When surface-bound CH3 on aluminum-terminated NiAl(100) is calculated with rev-vdW-DF2, the shortest C–Al bond length between adsorbate and surface is 2.00 Å and the carbon–hydrogen bond length in the adsorbate is 1.10 Å.